Computed values

crystal	space group	system	functional	remark	result	lab value
AgAlS<sub>2</sub>	P3m1	(0001) plane strained biaxially by +3%, remaining dimensions unchanged	PBEsol	-	lowest zone-center optical phonon frequency (negative if imaginary) 36.60 cm⁻¹; average ε<sub>∞</sub> 7.921; long-wavelength refractive index n<sub>∞</sub> averaged over polarisation directions 2.814; birefringence n<sub>∥</sub> − n<sub>⊥</sub> relative to the optic axis 0.140	unstrained AgAlS2 (chalcopyrite, I-42d): refractive index = 2.3
ScYN<sub>2</sub>	P4/nmm	-	LDA	-	enthalpy of formation -2.14 eV atom⁻¹	-
K<sub>2</sub>TiRuF<sub>6</sub>	Fm-3m	-	PBEsol	doubtful	lowest zone-center optical phonon frequency (negative if imaginary) -75.46 cm⁻¹	-
CaPd<sub>2</sub>Ag<sub>4</sub>	I4/mmm	-	PBEsol	-	density of states within about 0.2 eV of the Fermi energy 0.327 states/eV per atom; VRH shear modulus G 32.86 GPa; Hill-averaged Young's modulus 89.53 GPa; C<sub>11</sub> 140.6 GPa; C<sub>12</sub> 108.1 GPa; C<sub>13</sub> 71.82 GPa	-
HfAl<sub>2</sub>Mn<sub>3</sub>	P4/mmm	-	r²SCAN+rVV10	-	average volume per atom 15.2 Å^3/atom	-
kesterite Cu2ZnGeS4	I-4, No. 82	+3% biaxial strain in the (110) plane	PBEsol	-	E<sub>strain</sub> 15.59 meV/atom; ⟨σ<sub>∥</sub>⟩ (tension positive) 4.463 GPa	-
NbCu	Cmcm	-	PBEsol	without LO-TO splitting	highest optical phonon frequency at Γ 252 cm⁻¹	-
Sc2AsSe	P4/mmm	-	PBEsol	without LO-TO splitting	highest optical phonon frequency at Γ 260 cm⁻¹	-